First-principles data

Nb₂Mn₃Si (space group R3̄m)
functional: PBEsol+SOC
magnetic moment: 0.50 μ_B/atom